DFT results

r²SCAN on HSE06 geometries gives a substitutional aluminum impurity at the magnesium site paired with a substitutional scandium impurity at the magnesium site in MgO (charge +1, spin 1/2, about C2v symmetry, nucleus: Al with 6 O at 1.93 to 1.99 Å, part of the defect, 3.02 Å from the atom with the most spin) (remark: the isotropic part lacks core polarization) an isotropic hyperfine parameter a for ²⁷Al of 87.7 MHz and a ²⁷Al dipolar hyperfine coupling b (A∥ = a_iso + 2b) of 0.43 MHz.
r2SCAN meta-GGA gives antipolar orthorhombic (Pbca) HfO2 doped with 12.5 cat.% Gd, charge-compensated by oxygen vacancies on 3.12% of the O sites (clamped to the polar phase's (111) plane at -2% biaxial strain, in its own lowest orientation, one quasi-random Hf28Gd4O62 cell) (remark: not checked against measurements; 4f levels left out) a theoretical bandgap energy (counting any defect levels) of 4.53 eV.
LC-ωPBE-D3(BJ)/SMD//B3LYP-D4 predicts that the aqueous oxidation of the Si-Si bond of Si(SiH3)3-SiH3 (a cluster model of silicon) by peracetic acid with HF (3 further explicit waters, etchant at 1 mol/L, its parts already together, multistep oxidation) (remark: this method missed its lab check; the change with temperature is unreliable) has a decadic logarithm of the Eyring–Polanyi rate per bond in s⁻¹ at 80 °C with the pre-formed etchant complex at 1 mol dm⁻³ of -7.5.
r²SCAN with HSE06 band edges gives Bi on Ge's site in rutile GeO2 (space group P42/mnm) (remark: spin-orbit coupling matters here, and is left out; the host's gap may be too narrow; this method missed its lab check) a (+/0) thermodynamic transition level above the valence band edge of 2.74 eV, a (+/0) thermodynamic transition level below the conduction band edge of 1.02 eV, a (0/-) thermodynamic transition level above the valence band edge of 3.10 eV and a (0/-) thermodynamic transition level below the conduction band edge of 0.66 eV.